## CHfNZr in R3m
DFT (r2SCAN) results
heat of formation: -1.55 eV per atom

## rock-salt HgSe in Fm-3m
DFT (r2SCAN) results
heat of formation: -0.11 eV per atom
measured: HgSe (sphalerite, F-43m): formation enthalpy -58.6 kJ/mol

## AsS2Sc3 in Immm
DFT (r2SCAN) results
heat of formation: -1.96 eV per atom

## SbSe4Y5 in Immm
DFT (r2SCAN) results
heat of formation: -1.88 eV per atom

## NbPV2 in P42/n
DFT (r2SCAN) results
heat of formation: -0.69 eV per atom

## Sr2GeTe2S2 in P21/m
r²SCAN+rVV10 results
heat of formation: -1.43 eV per atom

## BaP2Si in C2/c
DFT (r2SCAN) results
heat of formation: -0.88 eV per atom

## MgCdSe2 in P-4m2
DFT (r2SCAN) results
heat of formation: -1.12 eV per atom